Simulation summary

At the DFT-r2SCAN level, orthorhombic Ca11Pd4In9 in Cmmm shows an average QTAIM atomic volume of Ca of 15.0 Å³, an average QTAIM atomic volume of Pd of 28.8 Å³ and an average QTAIM atomic volume of In of 37.6 Å³. At the r2SCAN+rVV10 level, orthorhombic Rb2NiPt2S4 in Fmmm shows an energy above the ground-state hull of 4 meV atom⁻¹, a cohesive energy of the solid of 4.31 eV per atom, a volumetric mass density of 5.82 g/cm³ and a formation energy with SOC of -0.839 eV per atom. According to DFT-r2SCAN, cubic MgHfCu4 in F-43m has a ΔH_f of -0.15 eV per atom. At the DFT-r2SCAN level, tetragonal SrMgPt in P4/nmm shows an interband ε_2 at 0.5 eV of 34, an interband ε_2 at 0.75 eV of 28, an interband ε_2 at 1 eV of 26, an interband ε_2 at 1.25 eV of 32, an interband ε_2 at 1.5 eV of 32 and an interband ε_2 at 2 eV of 12.